First-principles data

We ran mBJ on ScLu2Li3Se6 in P-31m and found that its calculated band gap is 2.08 eV.